{"compound": "rocksalt ThN", "space_group": "Fm-3m, No. 225", "method": "DFT-r2SCAN", "variation of reflectance R with polarisation at 532 nm [points]": 0}
{"compound": "rocksalt ScAs", "method": "DFT-r2SCAN", "variation of reflectance R with polarisation at 532 nm [points]": 0}